Compound & Case & Method & Remark & Energy change from the stoichiometric interface (relative to O2 at 0 K, uncorrected) [eV per O removed] \\
\hline
orthorhombic (Pca2_1) Hf0.5Zr0.5O2(001) ferroelectric capacitor with O-terminated IrO2(100) electrodes at zero bias & 8 cation planes thick, ordered alloy, rutile IrO2 strained to fit the film, abrupt single-domain model, polarization counted from cubic fluorite, with 1/2 O removed for each outermost cation at its top interface, polarized away from the top interface & LDA on r2SCAN+rVV10 geometries & not checked against measurements; the reference film became distorted at an interface; includes any change in the interface's reconstruction & 3.10 \\
Ir(111)/Pca2_1-Hf0.5Zr0.5O2(111)/Ir(111) junction in short circuit & 6 cation planes thick, ordered alloy, fcc Ir strained to fit the film, abrupt single-domain model, polarization counted from cubic fluorite, with 1/2 O removed for each outermost cation at its top interface, polarized toward the top interface & RPBE on r2SCAN+rVV10 geometries & not checked against measurements; includes any change in the interface's reconstruction & 2.42 \\
short-circuited Ru(0001)/HfO2(111)/Ru(0001) capacitor with a polar Pca2_1 film & 6 cation planes thick, hcp Ru strained to fit the film, abrupt single-domain model, polarization counted from cubic fluorite, with 1 O removed for each outermost cation at its top interface, polarized away from the top interface & r2SCAN+rVV10 & not checked against measurements; includes any change in the interface's reconstruction & 4.26 \\